First-principles data

Calculations on a Zn atom (bonded to 4 O; 3.53 Å from the defect) at an O vacancy (charge 0; the missing O was bonded to 1 Ga and 3 Zn; nearest metals Ga at 1.6 Å, Zn at 1.7 Å, Zn at 2.6 Å, Zn at 2.8 Å and Ga at 3.2 Å) in amorphous Ga-Zn oxide (Ga:Zn = 1:5) with r2SCAN meta-GGA (remark: such values missed their lab check; a learned potential made the glass) yield a quadrupole coupling C_Q of ⁶⁷Zn of 23.5 MHz and a field-gradient asymmetry η of 0.88.
With one-shot HSE06 on r²SCAN+rVV10 orbitals and geometries, we obtain for a freestanding (011)-oriented Hf0.5Zr0.5O2 thin film 8 cation layers thick, cut from the ferroelectric orthorhombic Pca2_1 phase (P ∥ c, alt. Hf/Zr planes, F⁻ ads. on (+) face, O swapped for F on (−) face, 2 each per 37 Å²) (remark: not checked against measurements; includes the effect of the field from its faces' net charge; the bare film is only metastable; it may have no barrier to the lower form; only metastable) an energy change from the bare film (per pair of charges put on the faces, taking up HF and giving off H2O, negative if favorable) of -2.236 eV.
Calculations on the Sn(CH3)(OH)2-OSn(OH)2CH3 cluster (model of a Sn-oxo resist) undergoing Sn-O bond cleavage by HF2⁻ in aqueous solution (3 extra explicit H2O, [etchant] = 1 M, incoming ligand coordinates to the metal first) with ωB97M-V/SMD//B3LYP-D4 (remark: this method missed its lab check; includes the metal's uptake of water; the metal may hold too few waters; forms with a further bridge, which can be much lower, were left out) yield an electronic energy of the product complex relative to the separated reactants of -132.2 kJ/mol.
Calculations on a germanium monovacancy near the interface of SiO2 with the (001) face of germanium (site with 4 bonded Ge neighbours, 2.0 Å into Ge from interface 1) with r2SCAN meta-GGA (remark: one site in one model; shallow levels aren't counted) yield a stable charge across the gap of Ge of -2 e.